Calculated properties

## defect complex V_O + 2 H near the heterointerface of an amorphous Al2O3 film on amorphous SiO2, a-Al2O3 side of interface 1, d = 5.2 Å
HSE results
remark: one site in one model; a nearby site is lower; a lower state of another sort isn't counted; includes a wider rearrangement of the stack; a lower structure may be missing; the passivant doesn't stay bonded at the defect; an unsure charge correction; not checked against measurements
binding energy relative to 2 separated H interstitials 2.1 Å deep in amorphous Al2O3 (positive for binding), with the Fermi level at the a-Al2O3 VBM: 1.33 eV